Simulation summary

[LDA+U] Zn₃MnO₄ in P3m1: spin-spiral rotation angle per unit length (generalized Bloch theorem) = 759 ° per nm